Calculated properties

formula & symmetry & system & theory & remark & result \\
\hline
hydroxylated (101) face of α-cristobalite SiO2 with 4.9 OH nm⁻² present as single silanols & - & loss peak (mostly the antisymmetric Si-O stretch of O bonded to two Si) in the infrared difference spectrum (after less before, reacting groups only, field normal to the surface, 20 cm-1 line width) of the step O-SiMe3* + HfCl4 → O-HfCl3* + SiMe3Cl (earlier: SiMe3(NMe2) binds at O-H and loses NMe2 as HNMe2), lateral cell size 1.6 nm² & r2SCAN+rVV10 & such values missed their lab check in r2SCAN+rVV10; the product may have lower forms & ν̃_harm 1085 1/cm \\
tungstenite (tungsten disulfide) & P6_3/mmc, no. 194 & H(i)–V(W) center, 2H polytype, at the measured lattice, charge -1, Cs symmetry, local vibrational mode: the 2nd highest of 3, a bend or wag of H across its bond to S & RPBE & the ground state's spin is unsure & ν_harm 684 1/cm \\
NH2/NH-terminated β-Si3N4(0001) (6.0 NH2 nm⁻², 6.0 NH nm⁻²) & - & gain peak (mostly the N-H stretch of hydrogen-bonded NH bonded to two Si; the higher in wavenumber of 2 such) in the infrared difference spectrum (after less before, reacting groups only, field normal to the surface, 20 cm-1 line width) of the step N-H* + SiHCl3 → N-SiHCl2* + HCl, lateral cell size 1.5 nm² & r2SCAN+rVV10 & such values missed their lab check in r2SCAN+rVV10; the product may have lower forms & ν̃_harm 3312 1/cm \\
(10-10) surface of GaN with one NH2 group bonded to each outermost gallium and one hydrogen atom to each outermost nitrogen & - & band of the Ga-N stretch of NH bonded to Ga and Si (mixed with the Si-N stretch of NH bonded to Ga and Si; one mode per cell) at the reacting site after the step N-H* + SiMe3(NMe2) → N-SiMe3* + HNMe2, lateral cell size 1.0 nm² & rev-vdW-DF2 & the product may have lower forms & ν̃_harm 481 1/cm \\